Simulation summary

molybdic anhydride (P6$_3$/m), absolute temperature 600 K / DFT-r2SCAN / 50% thermal conductivity accumulation frequency: 65 1/cm / 90% thermal conductivity accumulation frequency: 619 1/cm
CaLa2PtO6 (P21/c), at 300 K / DFT-r2SCAN / 50% thermal conductivity accumulation frequency: 50 1/cm / 90% thermal conductivity accumulation frequency: 138 1/cm
YAlCO (P6$_3$mc), absolute temperature 300 K / DFT-r2SCAN / 50% thermal conductivity accumulation frequency: 88 1/cm / 90% thermal conductivity accumulation frequency: 228 1/cm
Na8TiAs4 (Fd-3m), at 300 K / DFT-r2SCAN / 50% thermal conductivity accumulation frequency: 38 1/cm / 90% thermal conductivity accumulation frequency: 113 1/cm